Simulation summary

1. α-cristobalite SiO2(101) with 4.9 Si-CH3 per nm², etch step (*O)3Si(CH3) + HCl(g) → (*O)3SiCl + CH4(g) (HCl replacing CH3), 1.63 nm² cell: RPBE//r²SCAN+rVV10 (remark: not checked against measurements) reactant adsorption energy (negative if bound) 0.03 eV, ΣE(isolated products) − ΣE(isolated reactants) -1.06 eV, reaction energy from separated reactants to adsorbed products -0.99 eV, desorption energy of the gas-phase product -0.07 eV
2. clean Si(001)-(2×1), reaction Si2H6(g) → Si2H5* + H* (dissociative adsorption) at neighbouring atoms of two dimers in one row (bare Ge and bare Ge), 2.36 nm² cell: HSE06-D3(BJ)//r²SCAN+rVV10 (remark: not checked against measurements) adsorption energy before reaction (negative if bound) -0.81 eV
3. bare (-111) surface of monoclinic HfO<sub>2</sub>, reaction ZrCl4 → ZrCl3* + Cl* (dissociative adsorption), 1.31 nm² cell: rev-vdW-DF2//r²SCAN+rVV10 (remark: not checked against measurements) adsorption energy before reaction (negative if bound) -2.89 eV, reaction energy from separated reactants to product -2.61 eV
4. (111) surface of silicon with one F atop every top-layer Si atom, etch step (*Si)3Si• + CHF3(g) → (*Si)3SiF + CHF2(g) (the dangling bond taking F from CHF3), 1.15 nm² cell: HSE06-D3(BJ)//r²SCAN+rVV10 with a CCSD(T) cluster correction (remark: not checked against measurements) adsorption energy before reaction (negative if bound) -0.16 eV, energy change of reaction, separated reactants to products after desorption -0.21 eV, reaction energy from the separated reactants to the adsorbed products, before desorption -0.32 eV, product desorption energy 0.11 eV
5. β-Si3N4(0001) with 6.0 NH2 and 6.0 NH per nm², reaction N-H* + SiMe3(NMe2) → N-SiMe2(NMe2)* + CH4 (first ligand exchange), 1.50 nm² cell: ωB97M-V//r²SCAN+rVV10 with a CCSD(T) cluster correction (remark: not checked against measurements) adsorption energy before reaction (negative if bound) -0.57 eV, energy change on going from the separated reactants to the separated products -1.17 eV, reaction energy from separated reactants to adsorbed products, before desorption -1.22 eV, desorption energy of the gaseous product 0.05 eV
6. (111)-oriented platinum with a clean surface, etch step SF6(g) → 3 F (each on 1 Pt) + SF3 (near the surface, with no covalent bond to it), where the SF3 is held as a cation (SF6 breaking its S-F bond), 1.07 nm² cell: rev-vdW-DF2//r²SCAN+rVV10 (remark: not checked against measurements; its electronic state is in doubt) adsorption energy before reaction (negative if bound) -0.19 eV, reaction energy relative to the separated reactants -0.42 eV
7. Br-passivated Ge(001)-(2×1), reaction H(g) + Br* → HBr(g) (abstraction by a radical) at a surface Ge atom, 2.56 nm² cell: HSE06-D3(BJ)//r²SCAN+rVV10 with a ωB97M-V cluster correction (remark: not checked against measurements) adsorption energy before reaction (negative if bound) 0.01 eV, energy change on going from the separated reactants to the separated products -0.72 eV, reaction energy from separated reactants to adsorbed products, before desorption -1.06 eV, desorption energy of the gaseous product 0.34 eV
8. InP(001)-(2×2), H-covered, reaction Zn(C2H5)2(g) + H* → ZnC2H5* + C2H6(g) (exchange with a surface group; the molecule's C atom bonds to the surface group's H atom, and the rest of the molecule stays on the surface) at a surface P atom, one H on each dimer, 1.39 nm² cell: r²SCAN+rVV10 (remark: not checked against measurements) adsorption energy before reaction (negative if bound) -0.80 eV, energy change on going from the separated reactants to the separated products -1.36 eV, reaction energy from separated reactants to adsorbed products, before desorption -1.65 eV, desorption energy of the gaseous product 0.29 eV
9. clean GaP(001)-(2×4) with surface heterodimers, reaction SiH4(g) → SiH3* + H* (dissociative adsorption; SiH3 goes to the P atom and H to the Ga atom) at the two atoms of one dimer (bare Ga and bare P), 2.36 nm² cell: rev-vdW-DF2//r²SCAN+rVV10 (remark: not checked against measurements) adsorption energy before reaction (negative if bound) -0.19 eV, reaction energy from separated reactants to product -0.75 eV
10. otherwise adsorbate-free GaN(11-20) surface, reaction H2(g) + CH3* → H* + CH4(g) (exchange with a surface group; the molecule's H atom bonds to the surface group's C atom, and the rest of the molecule stays on the surface) at a surface Ga atom, a neighbouring N bears H, 1.14 nm² cell: ωB97M-V//r²SCAN+rVV10 (remark: not checked against measurements; a state may be no true minimum) adsorption energy before reaction (negative if bound) -0.16 eV
11. clean Si<sub>0.75</sub>Ge<sub>0.25</sub>(001) surface with (2×1) periodicity, reaction SiH2Cl2(g) → SiHCl2* + H* (dissociative adsorption) at the two atoms of one dimer (bare Si and bare Si), 2.41 nm² cell: rev-vdW-DF2//r²SCAN+rVV10 (remark: not checked against measurements; one random arrangement of the alloy) adsorption energy before reaction (negative if bound) -0.44 eV, reaction energy from separated reactants to product -2.13 eV
12. AlN (10-10) surface, NH<sub>2</sub>:Al = 1:1 and H:N = 1:1 in the top layer, NH<sub>2</sub> on Al and H on N, reaction N-AlMeCl* + NH3 → N-AlCl(NH2)* + CH4 (co-reactant's ligand exchange; following N-H* + AlMe2Cl → N-AlMeCl* + CH4; the grafted Al is bonded to one N and one NH2 of the surface), 0.93 nm² cell: HSE06-D3(BJ)//r²SCAN+rVV10 (remark: not checked against measurements) adsorption energy before reaction (negative if bound) -0.45 eV, energy change on going from the separated reactants to the separated products -1.01 eV, reaction energy at the most stable site found, from separated reactants to separated products -1.08 eV, reaction energy from separated reactants to adsorbed products, before desorption -1.25 eV, desorption energy of the gaseous product 0.24 eV